## monoclinic hafnium dioxide in P2$_1$/c, barium replacing hafnium adjacent to carbon replacing oxygen, charge +1, spin 1/2, on the O site with 3 Hf at a mean 2.08 Å, about C1 symmetry, nucleus: O with 1 C at 1.42 Å and 3 Hf at 2.21 to 2.35 Å, 1.42 Å from the atom with the most spin
HSE06 results
remark: this charge is never the stable one
isotropic ¹⁷O hyperfine constant A$_{iso}$: -13.3 MHz
anisotropic part b of the ¹⁷O hyperfine interaction (A∥ = a$_{iso}$ + 2b): -14.2 MHz
¹⁷O quadrupolar coupling constant C$_Q$: -7.51 MHz
η: 0.50
net spin within the atom's Voronoi cell: 0.085 electrons
s-projected spin magnetization within the atom's PAW sphere: 0.002 electrons

## monoclinic zirconium oxide in P2$_1$/c, hafnium replacing zirconium adjacent to tantalum replacing zirconium, charge 0, spin 1/2, about C1 symmetry, nucleus: O with 1 Ta at 2.12 Å, 1 Hf at 2.16 Å and 2 Zr at 2.26 to 2.28 Å, 2.12 Å from the atom with the most spin
PBEsol on HSE06 geometries results
isotropic ¹⁷O hyperfine constant A$_{iso}$: 1.56 MHz
anisotropic part b of the ¹⁷O hyperfine interaction (A∥ = a$_{iso}$ + 2b): -2.29 MHz
¹⁷O quadrupolar coupling constant C$_Q$: 1.06 MHz
net spin within the atom's Voronoi cell: 0.027 electrons

## alpha-aluminium oxide in R-3c, carbon replacing oxygen adjacent to zirconium replacing aluminum, charge 0, spin 1/2, about C1 symmetry, nucleus: O with 3 Al at 1.84 to 1.98 Å and 1 Zr at 2.08 Å, 4.05 Å from the atom with the most spin
r2SCAN on HSE06 geometries results
remark: in a test radical the isotropic part was over 25% off the all-electron value
isotropic ¹⁷O hyperfine constant A$_{iso}$: -19.1 MHz
anisotropic part b of the ¹⁷O hyperfine interaction (A∥ = a$_{iso}$ + 2b): -5.57 MHz